titanium-doped tetragonal-phase HfO₂ (P42/nmc), doping level 12.5% of cation sites (σ = 0, single SQS configuration, Hf₂₈Ti₄O₆₄) was studied in DFT (LDA) (remark: not checked against measurements; the tetragonal cell is distorted, and is tetragonal only on average; the cell is held, and may deform if free), where its one third of the trace of the optical dielectric tensor equals 5.39.
Hf₀.₅Zr₀.₅O₂ (polar orthorhombic Pca2₁) doped with Eu on 6.25% of the cation sublattice and charge-balanced by vacancies on 1.56% of O sites (σ = 0, single SQS configuration, Hf₁₅Zr₁₅Eu₂O₆₃) was studied in DFT-HSE06 (remark: not checked against measurements), where its one third of the trace of the optical dielectric tensor equals 4.50.
Within DFT-r2SCAN, polar orthorhombic (Pca21) HfO2 with Y on 12.5% of the cation sites and F on 6.25% of the anion sites (stress-free, one quasi-random Hf28Y4O60F4 cell) (remark: not checked against measurements) is found to have a one third of the trace of the optical dielectric tensor of 4.49.
Within DFT-HSE06, (Ga, Ta) co-doped monoclinic HfO₂ (P21/c) with 12.5% Ga and 12.5% Ta on the cation sites (σ = 0, single SQS configuration, Hf₂₄Ga₄Ta₄O₆₄) (remark: not checked against measurements) is found to have a one third of the trace of the optical dielectric tensor of 4.35.
Hf₀.₅Zr₀.₅O₂:B (12.5 cat%) in the monoclinic P21/c phase with compensating V_O on 3.12% of sites (σ = 0, single SQS configuration, Hf₁₄Zr₁₄B₄O₆₂) was studied in r2SCAN+rVV10 (remark: not checked against measurements), where its one third of the trace of the optical dielectric tensor equals 4.41.
polar orthorhombic (Pca21) ZrO2 with Ce on 12.5% of the cation sites, with the dopants clustered on neighbouring sites (stress-free, Zr28Ce4O64 cell) was studied in DFT (LDA) (remark: not checked against measurements), where its one third of the trace of the optical dielectric tensor equals 5.80.
tetragonal-phase Hf₀.₅Zr₀.₅O₂ with space group P42/nmc (in-plane lattice fixed to the polar phase's (001) plane at -2% biaxial strain, most stable orientation of this phase, one Hf₁₆Zr₁₆O₆₄ special quasirandom structure) was studied in DFT-PBEsol (remark: not checked against measurements), where its one third of the trace of the optical dielectric tensor equals 5.39.
Hf₀.₅Zr₀.₅O₂:La (6.25 cat%) in the monoclinic P21/c phase with compensating V_O on 1.56% of sites (σ = 0, single SQS configuration, Hf₁₅Zr₁₅La₂O₆₃) was studied in r2SCAN+rVV10 (remark: not checked against measurements), where its one third of the trace of the optical dielectric tensor equals 4.73.